DFT results

| Compound | Symmetry | System | Theory | Result |
|---|---|---|---|---|
| Rb2NaBiCl6 | P4/mmm, no. 123 | under biaxial strain of +1% in the (001) plane | PBE | ε_⊥ (normal to the (001) plane) -0.555 % |
| Ta2W3N5 | P-6m2 | - | PET-OMAD-S (machine-learned potential) | volume 10.3 Å³/atom |
| MnCoFe6 | R-3m, no. 166 | - | MEAM (force field) | C44 70.18 GPa |
| CsCu2F3 | Cmcm, no. 63 | - | PBE+rVV10L | conduction-band effective mass 1.38 m0 |